Sr3ScTa2O9 (P-3m1), neutral Sc-on-Sr antisite (site 2 of 2), 30-atom cell, from the pure elements by DFT (PBEsol) => defect formation energy 2.34 eV
ZnIn2S4, neutral S vacancy (next to 3 Zn) in a sheet, 28-atom cell, from the pure elements by DFT-LDA (remark: doubtful) => defect formation energy 2.20 eV
TiHf5NbC7 (Cm), neutral C vacancy (site 5 of 7), 42-atom cell, from the pure elements by HSE06 hybrid DFT (remark: doubtful: it includes the strain energy of another functional's geometry) => defect formation energy 1.15 eV
Zr4AuGa (No. 124), neutral Au on the Zr site, pure-element reservoirs, 24-atom supercell by OFR2 (remark: doubtful: it includes the strain energy of another functional's geometry) => defect formation energy 0.19 eV
Sn4S3Se4Te (Pm), neutral Sn vacancy (next to 4 S and 2 Se), 24-atom cell, from the pure elements by r2SCAN meta-GGA (remark: doubtful: it includes the strain energy of another functional's geometry) => defect formation energy 4.28 eV
Hf3GeN2 (P63/mmc), neutral Hf interstitial, 48-atom cell, from the pure elements by optB88-vdW (remark: doubtful: it includes the strain energy of another functional's geometry) => defect formation energy 3.53 eV
MgMn2P2O8F2 (No. 1), neutral Mn vacancy defect (site 2 of 2), pure-element reservoirs, 30-atom supercell by LAK (remark: doubtful: it includes the strain energy of another functional's geometry) => defect formation energy 8.58 eV
Bi3TeS2 (No. 164), neutral S vacancy defect (6-fold site), pure-element reservoirs, 48-atom supercell by r2SCAN+D4 => defect formation energy 2.33 eV
MgCoNi2C (No. 123), neutral Co on the Mg site, pure-element reservoirs, 30-atom supercell by DFT (PBEsol) => defect formation energy 1.95 eV
Ga4NPAs2 (No. 115), neutral N self-interstitial, pure-element reservoirs, 32-atom supercell by r2SCAN meta-GGA => defect formation energy 0.30 eV
Ca3AuAl3Ge2 (No. 157), neutral Al on the Ca site, pure-element reservoirs, 27-atom supercell by r2SCAN+SOC (remark: doubtful: it includes the strain energy of another functional's geometry) => defect formation energy 2.40 eV
MgLa12In3 (No. 123), neutral La vacancy defect (site 1 of 5), pure-element reservoirs, 32-atom supercell by PET-MAD-S 1.6 (machine-learned potential) => defect formation energy 0.46 eV
MgGa2Se2Te2 (No. 1), neutral Mg on the Ga site (site 1 of 2), pure-element reservoirs, 35-atom supercell by HSE06 hybrid DFT (remark: doubtful: it includes the strain energy of another functional's geometry) => defect formation energy 0.26 eV
Pd2S3 (No. 59), neutral Pd vacancy defect, 30-site supercell, μ_Pd at the Pd-rich limit by r2SCAN+rVV10+SOC (remark: doubtful: it includes the strain energy of another functional's geometry) => defect formation energy 2.01 eV
CrB2 (No. 194), neutral Cr vacancy defect, 48-site supercell, μ_Cr at the Cr-rich limit by r2SCAN+rVV10 => defect formation energy 3.26 eV
Ba2AuZn3 (No. 69), neutral Au vacancy defect, pure-element reservoirs, 36-atom supercell by r2SCAN+SOC (remark: doubtful: it includes the strain energy of another functional's geometry) => defect formation energy 1.77 eV
La2MnPt3As4 (No. 115), neutral As vacancy defect (site 2 of 3), pure-element reservoirs, 30-atom supercell by DFT (PBEsol) (remark: not the ground state) => defect formation energy 1.00 eV
KV3Sb5 (P6/mmm), neutral Sb vacancy (3-fold site), 27-atom cell, from the pure elements by optB88-vdW (remark: doubtful: it includes the strain energy of another functional's geometry) => defect formation energy 0.56 eV
Ba2CaUO6 (No. 14), neutral U vacancy defect, pure-element reservoirs, 40-atom supercell by HSE06 hybrid DFT (remark: doubtful: it includes the strain energy of another functional's geometry) => defect formation energy 23.03 eV
SrNiSi (No. 129), neutral Ni self-interstitial, pure-element reservoirs, 24-atom supercell by r2SCAN meta-GGA => defect formation energy 0.60 eV
PbCo2F6 (No. 162), neutral F vacancy defect, pure-element reservoirs, 27-atom supercell by DFT (PBEsol) => defect formation energy 3.83 eV
CsH2N (P1), neutral H interstitial, 52-atom cell, from the pure elements by WC (remark: doubtful: it includes the strain energy of another functional's geometry) => defect formation energy 0.25 eV
Sc2MnS4 (No. 227), neutral Li in an interstitial position, pure-element reservoirs, 28-atom supercell by MS0 (remark: not the ground state; doubtful: it includes the strain energy of another functional's geometry) => defect formation energy -0.08 eV
Cd2SnS2Se (No. 156), neutral Sn vacancy defect, pure-element reservoirs, 24-atom supercell by r2SCAN meta-GGA (remark: doubtful) => defect formation energy 0.76 eV
HgTl2SnI4 (No. 12), neutral He in an interstitial position, pure-element reservoirs, 24-atom supercell by LAK (remark: doubtful: it includes the strain energy of another functional's geometry) => defect formation energy 0.47 eV
HfTi3Pd2 (No. 99), neutral Hf on the Ti site (site 1 of 3), pure-element reservoirs, 24-atom supercell by DFT (PBEsol) => defect formation energy 0.06 eV
BaRuRhP2 (No. 119), neutral Ru vacancy defect, pure-element reservoirs, 25-atom supercell by r2SCAN+SOC (remark: doubtful: it includes the strain energy of another functional's geometry) => defect formation energy 2.10 eV
ZrCu4Zn (F-43m), neutral Zr-on-Cu antisite, 24-atom cell, from the pure elements by PET-OMat-S (machine-learned potential) => defect formation energy 1.76 eV
Mg14GaSn (No. 187), neutral Sn on the Mg site (next to 1 Ga, 10 Mg and 1 Sn), pure-element reservoirs, 32-atom supercell by DFT-LDA (remark: doubtful: it includes the strain energy of another functional's geometry) => defect formation energy -0.37 eV
Cs2MnF2Cl4 (I4/mmm), neutral H interstitial, 36-atom cell, from the pure elements by HSE06 hybrid DFT (remark: doubtful: it includes the strain energy of another functional's geometry) => defect formation energy 2.18 eV
Ta5AlSi2 (No. 140), neutral Ta vacancy defect (11-fold site), pure-element reservoirs, 32-atom supercell by r2SCAN meta-GGA => defect formation energy 4.07 eV
MgScPt4Si2 (No. 38), neutral Sc on the Pt site (site 1 of 2), pure-element reservoirs, 24-atom supercell by DFT (PBEsol) => defect formation energy 1.03 eV